First-principles data

Formula & Symmetry & System & Functional & Remark & Result \\
\hline
Fe4 Si2 Y1 & P4$_2$/mnm & (100) facet, 7.0 Å film & GGA-PBEsol & - & net moment 0.58 μB per atom \\
Cd2AgInS4 & Cm & - & r²SCAN & - & bulk modulus 57 GPa \\
Al5 Ga1 In2 P6 Sb2 & Cm & - & vdW-DF2 & doubtful: it includes the strain energy of another functional's geometry & energy of formation -0.42 eV per atom \\
Ga4 Se3 Te1 & Pmn2$_1$ & aluminum-for-gallium substitution (site 3 of 4), 1 in 16 & HSE06+D3(BJ) & - & substitution energy -0.28 eV \\
Ru2PtAl3 & - & (101) film, about 11 Å thick ({310} on the underlying cubic axes), with Si for the outermost Al & GGA-PBEsol & - & work function 4.36 eV \\
Si3 Y5 & I4/mcm & neutral yttrium vacancy (8-fold site), 32-atom cell & r²SCAN & - & mean outward shift of the defect site's first shell of neighbours -0.103 Å; largest shift of a host atom 0.613 Å \\
Au1 Bi1 Pd1 Pt1 & F$\bar{4}$3m & lead-for-bismuth substitution, 1 in 8 & PET-OMAD-S (machine-learned potential) & - & substitution energy 0.06 eV \\
Ca1 Pb4 S5 & I4/m & neutral lead vacancy, 30-atom cell, from the pure elements & N12 & doubtful: it includes the strain energy of another functional's geometry & defect formation energy 2.56 eV \\
Hf2TiS4Se2 & C2/m & sheet, 1 layer & HSE06+D3 & - & calculated band gap 1.09 eV \\
Nb6 Pd1 Ta5 & Immm & - & GGA-PBEsol & - & bulk modulus 196 GPa \\
Bi1 La2 Te1 & I4$_1$/amd & - & PET-MAD-S 1.6 (machine-learned potential) & - & shear modulus (Hill average) 21.17 GPa; Young's modulus (Hill average) 55.42 GPa; elastic constant C11 116.7 GPa; elastic constant C12 13.60 GPa; elastic constant C13 14.60 GPa; elastic constant C33 116.6 GPa \\
As5 In8 Sb3 & Pm & cadmium-for-indium substitution (site 8 of 8), 1 in 16 & r²SCAN & - & lattice constant a 6.262 Å; lattice constant b 4.425 Å; lattice constant c 17.79 Å; mean distance from the doped site to its 4 nearest neighbours 2.695 Å; change in volume per atom -0.360 % \\